LAK ΔSCF on r²SCAN geometries predicts that an added O atom (bonded to 4 Ti at 1.98 to 2.27 Å; 0.3 Å into the electrode from the electrode's outer plane) at interstitial O (0.3 Å into the electrode from the electrode's outer plane) in a stack of m-phase HfO2(010) film between TiN(001) contacts with 7.5 added oxygen atoms per square nanometer (remark: atoms' shifts narrowly missed their lab check; one small model of the interface; includes a wider rearrangement of the stack; atoms move off their sites; the shift's zero is unsure by a few tenths of an eV; includes this model's interface dipole) has a ΔEB(O 1s) with respect to the mean EB 3 to 5.5 Å from the metal in monoclinic HfO2(010) without the defect of -0.26 eV.
HSE06 ΔSCF on r²SCAN geometries gives vanadium (V, which isn't a vacancy) on Ti's site in tetragonal SrTiO3 in I4/mcm (charge +1, atom: O with 1 V at 1.79 Å, 1 Ti at 2.15 Å and 4 Sr at 2.70 to 2.85 Å, 1.8 Å from the defect) (remark: such values missed their lab check) an O 1s XPS chemical shift vs. the equivalent site in the defect-free crystal of 0.49 eV and an O 1s XPS chemical shift vs. the mean of all oxygen sites in the defect-free crystal of 0.49 eV.
HSE06 ΔSCF on r²SCAN geometries predicts that an O atom (neighbours Zn at 1.99 Å (which has 4 O), In at 2.11 Å (6 O), In at 2.12 Å (5 O); 3.23 Å from the defect) at an O vacancy (charge 0; the missing O was bonded to 3 In and 1 Zn; nearest metals In at 2.0 Å, In at 2.2 Å, In at 2.5 Å, Zn at 3.3 Å and In at 3.5 Å) in amorphous indium zinc oxide with an atomic In:Zn ratio of 5:1 (remark: not checked against measurements; a learned potential made the glass; it may ionize in a larger cell) has a ΔBE(O 1s) relative to the O mean in the defect-free film of -0.11 eV.
HSE06 ΔSCF gives an O atom (bonded to 2 Ga at 1.89 to 1.99 Å, 1 Al at 1.93 Å and 1 Zn at 2.16 Å; 3.0 Å from the defect's centre; 0.9 Å into the amorphous InGaZn4O7 from the interface) at an O vacancy with added F (charge +1; 0.3 Å into the amorphous Al2O3 from the interface) in a stack of a-Al2O3 on a-InGaZn4O7 (remark: atoms' shifts narrowly missed their lab check; one small model of the interface) an O 1s CLS vs. mean BE inside defect-free a-InGaZn4O7 of 1.93 eV.
r²SCAN ΔSCF predicts that an O atom (bonded to 1 W at 1.99 Å and 2 Hf at 2.09 to 2.14 Å; 2.2 Å from the defect's centre; 2.1 Å into the monoclinic HfO2(010) from the electrode's outer plane) at an O vacancy (1.8 Å into the monoclinic HfO2(010) from the electrode's outer plane) in a stack of monoclinic HfO2(010) sandwiched between W(110) electrodes with 5.6 additional O atoms/nm² (remark: atoms' shifts narrowly missed their lab check; one small model of the interface; the shift's zero is unsure by a few tenths of an eV) has a ΔEB(O 1s) with respect to the mean EB 3 to 5.5 Å from the metal in monoclinic HfO2(010) without the defect of -0.70 eV.
r²SCAN ΔSCF predicts that an O atom (neighbours Ga at 1.82 Å (which has 4 O), Ga at 1.94 Å (5 O), In at 2.16 Å (6 O)) in amorphous indium gallium oxide with an atomic In:Ga ratio of 2:1 (defect-free, quenched sample 5) (remark: not checked against measurements; a learned potential made the glass) has a ΔBE(O 1s) relative to the O mean in the defect-free film of -0.28 eV.
r²SCAN ΔSCF gives the O atom (of those within 4 Å) whose 1s level changes most at an O vacancy holding two H (charge 0) in amorphous indium gallium zinc oxide with an atomic ratio of In:Ga:Zn = 1:1:4 (remark: not checked against measurements; a learned potential made the glass; some sites include a lasting rearrangement of the glass) an O 1s BE shift vs. the defect-free film's O mean (average of 6 sites) of 0.08 eV, an O 1s binding energy minus its mean over O atoms in the defect-free film, lowest of 6 sites of -0.41 eV, a XPS binding-energy shift of O 1s from the oxygen average in the defect-free film (highest value among 6 sites) of 0.60 eV and a 1-standard-deviation spread of the O 1s XPS chemical shift over 6 sites of 0.38 eV.
r²SCAN ΔSCF on HSE06 geometries gives an O atom (bonded to 3 Hf at 2.02 to 2.08 Å; 2.7 Å from the defect's centre; 3.5 Å into the amorphous HfO2 from the interface) at an O vacancy (charge +2; 5.3 Å into the amorphous HfO2 from the interface) in a stack of HfO2 on Si(001) (remark: atoms' shifts narrowly missed their lab check; one small model of the interface; includes a wider rearrangement of the stack; atoms move off their sites; the defect has rebonded away from its first site; not converged with the cell's size) a change in the same atom's O 1s binding energy on introducing the defect of 0.80 eV.